DFT results

Calculations on MgO$_{6}$V$_{3}$ [P1] with hybrid DFT (HSE06) yield a computed least direct gap of 1.96 eV.
With hybrid DFT (HSE06), we obtain for K3AlSb2 [Ibam] a computed least direct gap of 1.60 eV, a computed band gap with spin-orbit coupling of 1.54 eV and a computed least direct gap with spin-orbit coupling of 1.54 eV.